DFT results

monoclinic Ga₂O₃, substitutional As impurity at the O site, 4i Wyckoff site, 3 Ga neighbours, mean distance 1.87 Å by r2SCAN (remark: this charge state isn't settled) => shortest As–O separation, defect charge +7 1.73 Å, As displacement from the ideal lattice site, charge state +7 2.45 Å
rutile (TiO₂), substitutional As impurity at the O site by r2SCAN (remark: this charge state isn't settled) => shortest As–O separation, defect charge +7 1.67 Å, As displacement from the ideal lattice site, charge state +7 1.70 Å